## zinc manganese oxide Zn2Mn3O8 (space group Pmn21, orthorhombic)
r2SCAN+U results
linear pressure coefficient of E_g: 15.4 meV/GPa
calculated ∂E_g/∂(ln V): -2.44 eV
calculated logarithmic volume derivative of the minimum direct bandgap: -2.56 eV
slope of ln(magnetic moment) vs. ln(volume): 0.37
bulk modulus B: 159 GPa